[DFT (r2SCAN)] Zn2ZrO4 (space group Pca2_1): volume per atom = 11.5 Å^3/atom
[DFT (r2SCAN)] BaO (space group P4_2/mnm): volume per atom = 27.1 Å^3/atom
[r2SCAN+rVV10] SiTeO5 (space group P2_1): volume per atom = 11.9 Å^3/atom
[r2SCAN+rVV10] Ga2SiS5 (space group Pc): volume per atom = 21.5 Å^3/atom
[r2SCAN+U+rVV10] Bi2FePdO6 (space group P21/c): volume per atom = 12.2 Å^3/atom
[DFT (r2SCAN)] Hf4Zr3N (space group P6_322): volume per atom = 20.3 Å^3/atom
[r2SCAN+U] SrFe4O7 (space group P6_3/m): volume per atom = 12.9 Å^3/atom
[DFT (r2SCAN)] A-site-ordered perovskite BaLaCo2O6: volume per atom = 11.6 Å^3/atom
[DFT (r2SCAN)] Na3Li2Fe3Zr2Ti2O15 (space group P3): volume per atom = 11.3 Å^3/atom
[DFT (r2SCAN)] NiPt (space group Fm-3m), non-spin-polarized: volume per atom = 14.7 Å^3/atom
[r2SCAN+rVV10] La3GaP4 (space group R3m): volume per atom = 26.3 Å^3/atom
[r2SCAN+rVV10] SnGeSe2 (space group Pmc2_1): volume per atom = 25.3 Å^3/atom